Within DFT (r2SCAN), Ba2CoSi2O7 (P-421m) (ferromagnetic) is found to have a largest on-site spin moment of 2.659 Bohr magnetons.
Cs3SbAsBr9 (P3m1) was studied in PET-OMat-S (machine-learned potential), where its lowest zone-centre optic mode frequency (negative when imaginary) equals 13.37 cm^-1.
GePb6C (Pm) was studied in DFT-LDA, where its E_form equals 0.44 eV/atom.
Within PET-OMat-S (machine-learned potential), TaAl5 (R-3c) is found to have an E_form of -0.18 eV/atom.
GaIn2BP4 (Pm) (+1.5% shear, axes [010] and [001]) was studied in DFT (PBE), where its E(ε) − E(0) equals 0.461 meV/atom and its shear stress τ equals 0.471 GPa.
WMoS3Te (P3m1) was studied in rev-vdW-DF2, where its E_form equals -0.75 eV/atom.
Within PBEsol+D3, In3GaTeSe3 (Pm) ((001) plane strained biaxially by -2.25%, remaining dimensions unchanged) is found to have a directionally averaged hole effective mass (harmonic mean) of 0.184 mₑ.
SnBi (R-3m) was studied in WC (remark: doubtful: it includes the strain energy of another functional's geometry), where its energy per atom referenced to the Cmce structure equals 73.44 meV/atom.
Within DFT (PBEsol), a sheet of Ga3As2N (at the lattice parameters of Ga3P2N) is found to have an electron affinity (EA) of 3.77 eV.
GeHf3O8 (C2) was studied in TPSS, where its calculated minimum direct band gap equals 4.877 eV.
Within DFT (r2SCAN), ZrSi7C8 (P3m1) is found to have an E_form of -0.25 eV/atom.
Within PET-OMat-S (machine-learned potential), W3MoGeSi7 (Imm2) ((001)-plane biaxial strain: +1.2%) is found to have an E(ε) − E(0) of 5.234 meV/atom and an average in-plane stress (σxx + σyy)/2 (tensile > 0) of 4.994 GPa.
ordered MoS1.25Se0.75 (Pm) ((001)-plane biaxial strain: -0.8%) was studied in GFN1-xTB (tight binding), where its average electron effective mass equals 0.94 mₑ.
Within DFT (PBEsol), Mg2HgIn2Ga (Pm) is found to have a crystallographic density Dx of 6.970 g/cc, a mean nearest-neighbour distance of 2.924 angstrom, a lattice parameter a of 6.357 angstrom, a lattice constant b of 4.513 angstrom, a unit-cell parameter c of 9.111 angstrom and an interaxial angle β in the conventional cell of 90.11 °.
Cd2HgSTe2 (Imm2) (uniaxial strain ∥ [001]: -0.8%) was studied in DFT-LDA, where its E(ε) − E(0) equals 0.144 meV/atom and its uniaxial stress (tension positive) equals -0.192 GPa.
Within DFT-LDA, rutile TiO2 (uniaxial ε_[001] = +3%, ε⊥ = 0) is found to have an E(ε) − E(0) of 14.26 meV/atom and a uniaxial stress (tension positive) of 14.65 GPa.